Formula	Symmetry	System	Method	Remark	ΔEf [eV per atom]	experiment
ordered CdS₀.₆Se₀.₄	Cm, monoclinic	-	SevenNet-0 (machine-learned potential)	-	-0.63	-
Na₂Li₂RhO₄	C2/m, monoclinic	-	RPA@r²SCAN	doubtful: it includes the strain energy of another functional's geometry	-1.56	-
Au2Al	P63/mmc	-	SevenNet-l3i5 (machine-learned potential)	-	-0.31	Au2Al (phase not stated): formation enthalpy -25 kcal/mol, or -0.361 eV/atom (298 K)
Zr₃Ta₃Si₄	Amm2, orthorhombic	-	optB88-vdW	doubtful: it includes the strain energy of another functional's geometry	-0.71	-
BaLi4Bi2	R-3m	-	SCAN+rVV10	-	-0.78	-
Rb₂UO₄	Cmmm, orthorhombic	-	MS-PBEl	-	-2.52	Rb2UO4 (I4/mmm): formation enthalpy -2.8468 eV/atom (298.15 K, solution calorimetry)
TaPt₅	C2/m, monoclinic	-	PET-OMat-S (machine-learned potential)	-	-0.55	-
Y₂Ir₆Al	C2/m, monoclinic	-	SG4	-	-0.54	-
ordered Sr₂Cu₃Al₀.₅Ga₀.₅	Fmm2, orthorhombic	-	PBEsol	-	-0.08	-
SnSSe	Pmc21	-	MS0	doubtful: it includes the strain energy of another functional's geometry	-0.37	-
AgBi2Sb	Pmmm	-	LDA	-	0.17	-
Pb₂Hg₃SSe₄	R3m, rhombohedral	-	LDA	-	-0.34	-
Sn₃Pt₂Se₁₀	P3̄m1, trigonal	-	HSE06+D3(BJ)	doubtful: it includes the strain energy of another functional's geometry	-0.44	-
Mg₃LiCu₂	P4/mmm, tetragonal	-	PBEsol	-	-0.06	-
Ga₃PAs₂	C2/m, monoclinic	C2/m-type order, 50% pairs of dissimilar atoms	BEEF-vdW	-	0.01	-
Rb₂SiH₆	Fm3̄m, cubic	-	PET-MAD-S 1.6 (machine-learned potential)	-	-0.23	-